{"formula": "CaMgCu", "sg": "P31m, no. 157", "case": "Fe(Cu) (next to 3 Ca and 6 Mg), 1-in-18 replacement", "xc": "PBEsol", "DOS near EF (about ±0.4 eV) [states/eV per atom]": 0.639, "spin polarization near the Fermi level [%]": -5.70, "total spin magnetic moment of the cell [μB]": 1.644, "maximum spin magnetic moment on a single atom [μB]": 2.245}
{"formula": "Zr3HfTi2Pd6", "sg": "Cmmm", "xc": "optB88-vdW", "DOS near EF (about ±0.4 eV) [states/eV per atom]": 1.088}
{"formula": "Mg4RhCu3", "sg": "P4/mmm, no. 123", "case": "neutral V(Cu) (site 1 of 3), supercell size: 32 atoms", "xc": "HSE06", "DOS near EF (about ±0.4 eV) [states/eV per atom]": 0.332}
{"formula": "La2Ag3GaAl4", "sg": "P-4m2, no. 115", "case": "Pb(Ga), 1-in-4 replacement", "xc": "OFR2", "DOS near EF (about ±0.4 eV) [states/eV per atom]": 0.448}